Crystal; Case; Method; Remark; Result
EtNH2 adsorbed on β-Si3N4(0001) with 6.0 NH2 and 6.0 NH per nm²; coverage 0.67 per nm², intact; HSE06-D3//r²SCAN+rVV10; not checked against measurements; adsorption energy (negative if bound) -0.40 eV
Au adatom on a freestanding 1T-phase PtSe2 monolayer; -; dielectric-dependent range-separated hybrid r²SCAN; -; "most stable charge with Fermi level in mid gap 0.00 e; highest stable charge 1 e; lowest stable charge -1 e"
vacuum-separated ZrO2 (011) slab containing 6 cation planes and constructed from the non-centrosymmetric orthorhombic structure (space group Pca2_1); polar axis c, with 3 H2O taken up on each face and 1 × (H⁺ taken off on the positive face and H⁺ added on the negative face) per 38 Å² cell; r²SCAN+rVV10; not checked against measurements; "change from the bulk in the spacing between cation layers 1 and 2 (counted from the polarization's positive face) -7.0 %; change from the bulk in the spacing between cation layers 2 and 3 (counted from the polarization's positive face) 3.2 %; change from the bulk in the spacing between cation layers 3 and 4 (counted from the polarization's positive face) -1.1 %; change from the bulk in the spacing between cation layers 4 and 5 (counted from the polarization's positive face) 1.1 %; change from the bulk in the spacing between cation layers 5 and 6 (counted from the polarization's positive face) -4.3 %"
methylated amorphous SiO2 (a model of SiOCH), with 2.8 Si-CH3 and 1.4 OH per nm²; "reaction O-H* + Ru(EtCp)2 → O-Ru(EtCp)* + EtCpH (Ru(EtCp)2 = bis(ethylcyclopentadienyl)ruthenium) at a full inhibitor layer of butyltrihydroxysilane (bound by Si(nBu)(OH)3 → SiC4H11O3* + H*; 2.8 per nm²), 1.45 nm² cell, gas at 10 Pa"; transition-state theory on ωB97M-V//r²SCAN+rVV10; "not checked against measurements; a higher saddle may lie on the way; a lower path may exist; one patch of a glass that a learned potential made; the slab may have a lower form; with estimated vibrations"; "log10 of the net rate per site in s⁻¹, ignoring competing reactions (150 °C) -37.5; log10 of the net rate per site in s⁻¹, ignoring competing reactions (250 °C) -30.6; log10 of the net rate per site in s⁻¹, ignoring competing reactions (350 °C) -25.9"
OH-terminated α-Al2O3(0001) with a bridging OH density of 15.3 nm⁻²; ordered monolayer of the aminosilane C12H29NSi (O-H* + R-SiMe2(NMe2) → O-SiMe2R* + HNMe2, R = octyl), 3.41 molecules per nm², 2 per cell; BEEF-vdW on rev-vdW-DF2 geometries; not checked against measurements; reaction energy per molecule (from the uncoated surface and the gas, negative if favourable) 0.65 eV
gas-phase dissociation ZnMe(GeH3)⁻ → ZnMe + GeH3⁻; -; ωB97M-V//ωB97X-D3(BJ); not checked against measurements; dissociation energy at 0 K 1.29 eV
otherwise H-covered Si(001)-2×1 with unrebonded SB steps; reaction Si2H6(g) → Si2H5* + H* (dissociative adsorption) at two neighbouring atoms of a step's edge (bare Si and bare Si), 4.73 nm² cell; transition-state theory on rev-vdW-DF2//r²SCAN+rVV10; "r2SCAN+rVV10 missed its lab check on barriers; a spin crossing wasn't calculated; its electronic state is in doubt"; "log10 of the rate of crossing the barrier in s⁻¹ (from the gas at 1 Torr, per free site, 400 °C) 4.1; log10 of the rate of crossing the barrier in s⁻¹ (from the gas at 1 Torr, per free site, 600 °C) 3.7; log10 of the rate of crossing the barrier in s⁻¹ (from the gas at 1 Torr, per free site, 800 °C) 3.5; log10 of the rate of crossing the barrier in s⁻¹ (from the gas at 1 Torr, per free site, 1000 °C) 3.3"
supported Ag_6 cluster on bare TiN(100); lowest form found, unreacted with the surface; GGA-PBEsol; "the same calculation in r2SCAN+rVV10 missed its lab check; a larger cell may hold a lower, longer shape"; "binding energy per atom against isolated adatoms (positive if bound) 0.70 eV; energy to detach one atom as an isolated adatom 1.01 eV; energy per atom relative to the bulk metal 0.92 eV; binding energy per atom against free atoms (positive if bound) 2.17 eV; energy to split into adsorbed clusters of 4 and 2 atoms 1.45 eV; energy to split into adsorbed clusters of 3 and 3 atoms 1.59 eV"
the reaction 1/2 [RhCl(PF3)2]2(g) + 1/2 HCOOH(g) → Rh(s) + 2 PF3(g) + 1/2 CO2(g) + HCl(g); -; r²SCAN+rVV10//rev-vdW-DF2; this method missed its lab check, putting depositions too far uphill; "electronic reaction energy 1.66 eV; reaction free energy with each gas at 1 bar (200 °C) -0.38 eV; reaction free energy with each gas at 1 bar (300 °C) -0.75 eV; reaction free energy with each gas at 1 bar (400 °C) -1.12 eV"
the aqueous cleavage of the Ge-O bond of Ge(OH)3-OH by H2O2 (keeping its O-O bond); 3 further explicit waters, etchant at 1 mol/L, associative path; PBE0-D3(BJ)/SMD//B3LYP-D4; "this method missed its lab check; in ωB97M-V/SMD it lies below a neighboring minimum, so is no barrier from that side"; Gibbs energy of the second transition state relative to the separated reactants (H transfer, 25 °C) 43.7 kJ/mol
InGaZnO4 (space group R3m) doped with 3.1×10²¹ cm⁻³ Y on 25% of the Zn sites; crystal with Ga and Zn in separate layers, periodic array of neutral dopants, at the undoped r2SCAN lattice, no spin-orbit coupling; r²SCAN; the same calculation in HSE06 missed its lab check; "computed change in the band gap (undoped host with as many electrons in jellium) -0.003 eV; rise of the absorption edge (undoped host with as many electrons in jellium) 1.999 eV; optical effective mass (undoped host with as many electrons in jellium) 0.656 m_e; unscreened plasma energy (undoped host with as many electrons in jellium) 2.54 eV"
elementary step TiI4* → TiI3* + I* on the Si termination of C54-TiSi2(111) at 8.8 nm⁻² Si precoverage; 1.36 nm² cell; r²SCAN+rVV10//rev-vdW-DF2; the same calculation in rev-vdW-DF2 missed its lab check on clean surfaces' barriers; "activation barrier from the adsorbed reactant 0.13 eV; energy of the transition state relative to the gas-phase reactant -0.79 eV"
gas-phase reaction BH3(PH3) → BH3 + PH3; -; PBE0-D3(BJ); this method missed its lab check; "bond dissociation enthalpy at 298 K 118.8 kJ/mol; reaction entropy at 298 K and 1 bar 140 J/(mol K)"
polar orthorhombic (Pca21) Hf0.75Zr0.25O2; stress-free, one quasi-random Hf24Zr8O64 cell, single domain, axis 1 the long one and 3 along the polarization as counted from fluorite; LDA; not checked against measurements; "elastic constant C11 426 GPa; elastic constant C22 413 GPa; elastic constant C33 396 GPa; elastic constant C23 139 GPa; elastic constant C13 134 GPa; elastic constant C12 172 GPa"
P21/c Hf0.5Zr0.5O2 with 6.25% of the cations replaced by In and 6.25% by Ta; stress-free, one quasi-random Hf14Zr14In2Ta2O64 cell; r²SCAN+rVV10; -; "mean Bader charge of In 2.04 e; mean Bader charge of Hf 2.72 e; mean Bader charge of Zr 2.69 e; mean Bader charge of Ta 3.04 e; mean Bader charge of O -1.34 e"
gas-phase dissociative ionization e⁻ + GaMe2(OH2) → GaMe(OH2) + CH3⁺ + 2 e⁻; -; CCSD(T)//ωB97X-D3(BJ); not checked against measurements; thermochemical threshold energy at 0 K 11.27 eV